When MgGa5O8 [F-43m, No. 216] is calculated with GGA-PBEsol, the DOS within ~0.4 eV of E_F is 0.082 states/eV per atom.